Q: What does LC-ωPBE-D3(BJ)/SMD//B3LYP-D4 give for Si-Si cleavage by F⁻(aq) in SiGe modeled as the Si(OH)₃-Si(SiH₃)(GeH₃)₂ cluster (3 additional explicit H₂O, etchant at 1 mol L⁻¹, associative reaction path) (remark: this method missed its lab check)?
A: The relative Gibbs energy of the post-reaction complex (25 °C, separated reactants as zero) is -53.0 kJ mol⁻¹.

Task: estimate the r2SCAN-D4/SMD//B3LYP-D4 result for the wet-etch step in which aqueous NH₂O⁻ breaks the SiH(OH)-Si bond on a Si(100)-like edge of the H-capped Si10 cage (3 additional explicit H₂O, etchant at 1 mol L⁻¹, associative reaction path) (remark: this method missed its lab check).
Answer: relative Gibbs energy of the post-reaction complex (25 °C, separated reactants as zero) -77.3 kJ mol⁻¹

Task: estimate the PBE0-D3(BJ)/SMD//B3LYP-D4 result for H₃PO₄-mediated Si–O bond scission in the SiO₂ model cluster Si(OH)₂F-OSi(OH)₃ in water (no further explicit solvent waters, etchant at 1 M, associative pathway) (remark: this method missed its lab check).
Answer: relative Gibbs energy of the post-reaction complex (25 °C, separated reactants as zero) 10.7 kJ mol⁻¹